Task: estimate the r²SCAN+rVV10 result for non-polar orthorhombic (Pbcn) HfO2 with Zr on 25% of the cation sites, with the dopants filling adjacent cation planes in turn, normal to the polar phase's c axis (stress-free, Hf24Zr8O64 cell).
Answer: shortest pseudocubic lattice parameter 4.924 angstrom, intermediate pseudocubic lattice parameter 5.207 angstrom and longest cell edge in the pseudocubic setting 5.707 angstrom

Q: What does PBEsol give for Fe-doped m-ZrO$_{2}$ (P21/c), 18.8 cat% Fe, with 4.69% compensating O vacancies (unstressed, disorder represented by a single Zr$_{26}$Fe$_{6}$O$_{61}$ quasirandom cell) (remark: not checked against measurements; an electronic state is unsure)?
A: The shortest pseudocubic lattice parameter is 5.121 angstrom, the intermediate pseudocubic lattice parameter is 5.146 angstrom and the longest cell edge in the pseudocubic setting is 5.288 angstrom.

Q: What does r²SCAN+rVV10 give for monoclinic (P21/c) Hf0.5Zr0.5O2 with Y on 12.5% of the cation sites, Ti on 6.25% of the cation sites and compensating vacancies on 3.12% of the O sites (stress-free, one quasi-random Hf13Zr13Y4Ti2O62 cell) (remark: not checked against measurements)?
A: The shortest pseudocubic lattice parameter is 5.152 angstrom, the intermediate pseudocubic lattice parameter is 5.225 angstrom and the longest cell edge in the pseudocubic setting is 5.267 angstrom.

Task: estimate the PBEsol result for t-phase ZrO$_{2}$ (space group P42/nmc) (epitaxially strained to the (101) plane of the polar phase at +1% biaxial strain, in its own lowest-energy orientation) (remark: not checked against measurements).
Answer: shortest pseudocubic lattice parameter 5.072 angstrom, intermediate pseudocubic lattice parameter 5.101 angstrom and longest cell edge in the pseudocubic setting 5.196 angstrom

Task: estimate the PBEsol result for monoclinic (P21/c) Hf0.5Zr0.5O2 with Lu on 6.25% of the cation sites and compensating vacancies on 1.56% of the O sites (clamped to the polar phase's (111) plane at +2% biaxial strain, in its own lowest orientation, one quasi-random Hf15Zr15Lu2O63 cell) (remark: not checked against measurements).
Answer: shortest pseudocubic lattice parameter 4.966 angstrom, intermediate pseudocubic lattice parameter 5.124 angstrom and longest cell edge in the pseudocubic setting 5.317 angstrom

Task: estimate the r²SCAN+rVV10 result for the polar Pca2₁ phase of Hf$_{0.5}$Zr$_{0.5}$O$_{2}$ with 3.12 cat.% Mg and compensating vacancies on 1.56% of O sites (ε$_{xx}$ = ε$_{yy}$ = +3% referred to the polar phase's (111) plane, this phase's own lowest-energy orientation, one SQS realization, Zr$_{16}$Hf$_{15}$MgO$_{63}$) (remark: not checked against measurements).
Answer: shortest pseudocubic lattice parameter 5.106 angstrom, intermediate pseudocubic lattice parameter 5.116 angstrom and longest cell edge in the pseudocubic setting 5.313 angstrom

Task: estimate the PBEsol result for P42/nmc-phase HfO$_{2}$ with 6.25% Y and 3.12% Ti cation substitution, compensated by vacancies on 1.56% of the O sites (unstressed, disorder represented by a single Hf$_{29}$Y$_{2}$TiO$_{63}$ quasirandom cell) (remark: not checked against measurements).
Answer: shortest pseudocubic lattice parameter 5.069 angstrom, intermediate pseudocubic lattice parameter 5.072 angstrom and longest cell edge in the pseudocubic setting 5.135 angstrom

Q: What does LDA give for P21/c-phase ZrO$_{2}$ with 6.25% of cation sites Al, 3.12% of cation sites Ce and 1.56% of O sites vacant to compensate charge (unstressed, disorder represented by a single Zr$_{29}$Al$_{2}$CeO$_{63}$ quasirandom cell) (remark: not checked against measurements)?
A: The shortest pseudocubic lattice parameter is 5.085 angstrom, the intermediate pseudocubic lattice parameter is 5.152 angstrom and the longest cell edge in the pseudocubic setting is 5.230 angstrom.

Task: estimate the PBEsol result for tetragonal (P42/nmc) ZrO2 with La on 6.25% of the cation sites, Ge on 3.12% of the cation sites and compensating vacancies on 1.56% of the O sites (stress-free, one quasi-random Zr29La2GeO63 cell) (remark: not checked against measurements).
Answer: shortest pseudocubic lattice parameter 5.108 angstrom, intermediate pseudocubic lattice parameter 5.115 angstrom and longest cell edge in the pseudocubic setting 5.183 angstrom

Q: What does r2SCAN give for antipolar orthorhombic (Pbca) ZrO2 with Gd on 3.12% of the cation sites and Ta on 3.12% of the cation sites (stress-free, one quasi-random Zr30GdTaO64 cell) (remark: not checked against measurements)?
A: The shortest pseudocubic lattice parameter is 5.052 angstrom, the intermediate pseudocubic lattice parameter is 5.104 angstrom and the longest cell edge in the pseudocubic setting is 5.273 angstrom.

Q: What does r2SCAN give for tetragonal (P42/nmc) Hf0.5Zr0.5O2 with Si on 6.25% of the cation sites (clamped to the polar phase's (111) plane at +1% biaxial strain, in its own lowest orientation, one quasi-random Hf15Zr15Si2O64 cell) (remark: not checked against measurements; the tetragonal cell is distorted, and is tetragonal only on average)?
A: The shortest pseudocubic lattice parameter is 5.041 angstrom, the intermediate pseudocubic lattice parameter is 5.128 angstrom and the longest cell edge in the pseudocubic setting is 5.223 angstrom.

Task: estimate the LDA result for monoclinic (P21/c) Hf0.5Zr0.5O2 with Ba on 6.25% of the cation sites and compensating vacancies on 3.12% of the O sites (clamped to the polar phase's (111) plane at -2% biaxial strain, in its own lowest orientation, one quasi-random Hf15Zr15Ba2O62 cell) (remark: not checked against measurements).
Answer: shortest pseudocubic lattice parameter 5.070 angstrom, intermediate pseudocubic lattice parameter 5.095 angstrom and longest cell edge in the pseudocubic setting 5.266 angstrom

Task: estimate the PBEsol result for antipolar o-Hf$_{0.5}$Zr$_{0.5}$O$_{2}$ (Pbca) (ε$_{xx}$ = ε$_{yy}$ = +3% referred to the polar phase's (111) plane, this phase's own lowest-energy orientation, one SQS realization, Hf$_{16}$Zr$_{16}$O$_{64}$) (remark: not checked against measurements).
Answer: shortest pseudocubic lattice parameter 5.084 angstrom, intermediate pseudocubic lattice parameter 5.113 angstrom and longest cell edge in the pseudocubic setting 5.299 angstrom

Q: What does r2SCAN give for the polar Pca2₁ phase of HfO$_{2}$ with 3.12 cat.% Ca and compensating vacancies on 1.56% of O sites (ε$_{xx}$ = ε$_{yy}$ = -2% referred to the polar phase's (111) plane, this phase's own lowest-energy orientation, one SQS realization, Hf$_{31}$CaO$_{63}$) (remark: not checked against measurements)?
A: The shortest pseudocubic lattice parameter is 5.001 angstrom, the intermediate pseudocubic lattice parameter is 5.048 angstrom and the longest cell edge in the pseudocubic setting is 5.204 angstrom.

Task: estimate the LDA result for the antipolar Pbca phase of ZrO$_{2}$ with Pb substituted on 6.25% of the cation sites and 3.12% of the O sites vacant for charge compensation (unstressed, disorder represented by a single Zr$_{30}$Pb$_{2}$O$_{62}$ quasirandom cell) (remark: not checked against measurements).
Answer: shortest pseudocubic lattice parameter 4.970 angstrom, intermediate pseudocubic lattice parameter 5.071 angstrom and longest cell edge in the pseudocubic setting 5.235 angstrom

Q: What does r²SCAN+rVV10 give for ZrO$_{2}$ with the monoclinic P21/c structure and 3.12% cationic substitution by Ce (unstressed, disorder represented by a single Zr$_{31}$CeO$_{64}$ quasirandom cell)?
A: The shortest pseudocubic lattice parameter is 5.141 angstrom, the intermediate pseudocubic lattice parameter is 5.244 angstrom and the longest cell edge in the pseudocubic setting is 5.298 angstrom.